tetramethylethylenediamine adsorbed on α-cristobalite SiO2(101) with 4.9 single silanols per nm² (coverage 0.61 per nm², intact) was studied in ωB97M-V//r2SCAN+rVV10 (remark: the same calculation in r2SCAN+rVV10 missed its lab check), where its adsorption energy (negative if bound) equals -1.30 eV.
HCl on bare alpha-MoO₃(010) (non-dissociative adsorption, θ = 0.77 nm⁻²) was studied in r2SCAN+rVV10 (remark: not checked against measurements), where its adsorption energy (negative if bound) equals -0.19 eV.